First-principles data

rev-vdW-DF2 gives RuSe4 [C2/m] (biaxially strained by +1.5% in the (001) plane) an average DOS within approximately ±0.2 eV of the Fermi level of 0.303 states/eV per atom, a strain energy of 4.179 meV/atom and a mean in-plane stress σ∥ (positive = tensile) of 2.100 GPa.